DFT results

r²SCAN gives GaSnAsO$_{6}$ (P$\bar{3}$1c, No. 163) a principal component of the electric field gradient at the gallium site of 2.34 ×10²¹ V/m², a quadrupole asymmetry parameter for gallium of 0.00, a magnitude of the Ga quadrupole coupling constant of 9.68 MHz, a highest zero-field quadrupole resonance frequency of the Ga nuclei of 4.84 MHz, a principal component of the electric field gradient at the tin site of -1.79 ×10²¹ V/m² and a quadrupole asymmetry parameter for tin of 0.00.
r²SCAN predicts that TiCoRuSi (F$\bar{4}$3m, No. 216) has a mean atoms-in-molecules (AIM) basin volume for Ti of 8.7 Å3, a mean atoms-in-molecules (AIM) basin volume for Co of 11.9 Å3, a mean atoms-in-molecules (AIM) basin volume for Ru of 17.2 Å3 and a mean atoms-in-molecules (AIM) basin volume for Si of 12.6 Å3.
r²SCAN gives V$_{7}$Au (I4/mmm, No. 139) a density of states at the Fermi level with spin-orbit coupling of 0.69 per eV per atom.
r²SCAN gives Fe$_{3}$GaN (R$\bar{3}$m, No. 166) a formation energy from the elements of -0.09 eV per atom.